Computed values

crystal; space group; functional; result
tetragonal ScGa5Al; P4/mmm; r2SCAN meta-GGA; "imaginary part of the interband dielectric function at 0.5 eV 109; imaginary part of the interband dielectric function at 0.75 eV 73; imaginary part of the interband dielectric function at 1 eV 54; imaginary part of the interband dielectric function at 1.25 eV 45; imaginary part of the interband dielectric function at 1.5 eV 34; imaginary part of the interband dielectric function at 2 eV 21"
Ti2Mn2Sn; Cmmm; r2SCAN meta-GGA; "imaginary part of the interband dielectric function at 0.5 eV 59; imaginary part of the interband dielectric function at 0.75 eV 48; imaginary part of the interband dielectric function at 1 eV 35; imaginary part of the interband dielectric function at 1.25 eV 30; imaginary part of the interband dielectric function at 1.5 eV 21; imaginary part of the interband dielectric function at 2 eV 17"
Chevrel-phase TbMo6S8; -; r2SCAN meta-GGA; "imaginary part of the interband dielectric function at 0.5 eV 7.5; imaginary part of the interband dielectric function at 0.75 eV 3.1; imaginary part of the interband dielectric function at 1 eV 2.2; imaginary part of the interband dielectric function at 1.25 eV 1.7; imaginary part of the interband dielectric function at 1.5 eV 4.9; imaginary part of the interband dielectric function at 2 eV 14"
hexagonal Y3RhPt2Zn3; P-62m; r2SCAN meta-GGA; "imaginary part of the interband dielectric function at 3 eV 12; imaginary part of the interband dielectric function at 5 eV 6.6"
tetragonal LaPd2Zn4; P42/mnm; r2SCAN meta-GGA; "imaginary part of the interband dielectric function at 3 eV 13; imaginary part of the interband dielectric function at 5 eV 6.3"
orthorhombic Sr6PdAg5; Cmmm; r2SCAN meta-GGA; "imaginary part of the interband dielectric function at 0.5 eV 5.2; imaginary part of the interband dielectric function at 0.75 eV 1.6; imaginary part of the interband dielectric function at 1 eV 1.4; imaginary part of the interband dielectric function at 1.25 eV 3.1; imaginary part of the interband dielectric function at 1.5 eV 6.6; imaginary part of the interband dielectric function at 2 eV 12"
orthorhombic La6YMg5; Cmmm; r2SCAN meta-GGA; "imaginary part of the interband dielectric function at 0.5 eV 71; imaginary part of the interband dielectric function at 0.75 eV 46; imaginary part of the interband dielectric function at 1 eV 36; imaginary part of the interband dielectric function at 1.25 eV 35; imaginary part of the interband dielectric function at 1.5 eV 29; imaginary part of the interband dielectric function at 2 eV 17"
orthorhombic Ca2CuGe3; Pmm2; r2SCAN meta-GGA; "imaginary part of the interband dielectric function at 0.5 eV 17; imaginary part of the interband dielectric function at 0.75 eV 18; imaginary part of the interband dielectric function at 1 eV 13; imaginary part of the interband dielectric function at 1.25 eV 16; imaginary part of the interband dielectric function at 1.5 eV 9.1; imaginary part of the interband dielectric function at 2 eV 17"
rhombohedral Mg6Zn7; R-3m; r2SCAN meta-GGA; "imaginary part of the interband dielectric function at 0.5 eV 147; imaginary part of the interband dielectric function at 0.75 eV 96; imaginary part of the interband dielectric function at 1 eV 80; imaginary part of the interband dielectric function at 1.25 eV 64; imaginary part of the interband dielectric function at 1.5 eV 49; imaginary part of the interband dielectric function at 2 eV 24"
Y3Au7Al4; C2/m; r2SCAN meta-GGA; "imaginary part of the interband dielectric function at 0.5 eV 83; imaginary part of the interband dielectric function at 0.75 eV 57; imaginary part of the interband dielectric function at 1 eV 41; imaginary part of the interband dielectric function at 1.25 eV 31; imaginary part of the interband dielectric function at 1.5 eV 25; imaginary part of the interband dielectric function at 2 eV 17"
Cu2Au4Ge; Cmmm; r2SCAN meta-GGA; "imaginary part of the interband dielectric function at 0.5 eV 82; imaginary part of the interband dielectric function at 0.75 eV 70; imaginary part of the interband dielectric function at 1 eV 45; imaginary part of the interband dielectric function at 1.25 eV 27; imaginary part of the interband dielectric function at 1.5 eV 23; imaginary part of the interband dielectric function at 2 eV 16"
Zr2Ni6Zn; C2/m; r2SCAN meta-GGA; "imaginary part of the interband dielectric function at 0.5 eV 113; imaginary part of the interband dielectric function at 0.75 eV 65; imaginary part of the interband dielectric function at 1 eV 53; imaginary part of the interband dielectric function at 1.25 eV 45; imaginary part of the interband dielectric function at 1.5 eV 34; imaginary part of the interband dielectric function at 2 eV 20"
tetragonal TaVRu; P4/nmm; r2SCAN meta-GGA; "imaginary part of the interband dielectric function at 0.5 eV 82; imaginary part of the interband dielectric function at 0.75 eV 53; imaginary part of the interband dielectric function at 1 eV 42; imaginary part of the interband dielectric function at 1.25 eV 38; imaginary part of the interband dielectric function at 1.5 eV 34; imaginary part of the interband dielectric function at 2 eV 33"
NiPd2Cu; Fm-3m; r2SCAN meta-GGA; "imaginary part of the interband dielectric function at 3 eV 9.9; imaginary part of the interband dielectric function at 5 eV 4.7"
tetragonal Ag4Au4Sn; I4/mmm; r2SCAN meta-GGA; "imaginary part of the interband dielectric function at 3 eV 6.2; imaginary part of the interband dielectric function at 5 eV 4.2"
orthorhombic Rh5Sn3; Pbam; r2SCAN meta-GGA; "imaginary part of the interband dielectric function at 0.5 eV 42; imaginary part of the interband dielectric function at 0.75 eV 38; imaginary part of the interband dielectric function at 1 eV 54; imaginary part of the interband dielectric function at 1.25 eV 45; imaginary part of the interband dielectric function at 1.5 eV 40; imaginary part of the interband dielectric function at 2 eV 24"